First-principles data

Calculations on the (1 0 1) surface plane of potassium iron arsenide KFe2As2 in I4/mmm (7.1 Å film) with PBEsol yield a net spin moment of 0.62 Bohr magnetons per atom.
With SevenNet-0 (machine-learned potential), we obtain for the scandium aluminum gallium oxide ScAlGa6O12 in P1 a Voigt–Reuss–Hill shear modulus of 50.09 GPa, a VRH Young's modulus of 135.1 GPa and a maximum zone-centre vibrational frequency of the computational cell of 736.7 cm⁻¹.